First-principles data

According to vdW-DF, orthorhombic ZnAlGaSe4 (Imma, orthorhombic) has a ΔH_mix relative to ZnGa2Se4 (Fd-3m) and ZnAl2Se4 (Fd-3m) of 2.61 meV atom⁻¹.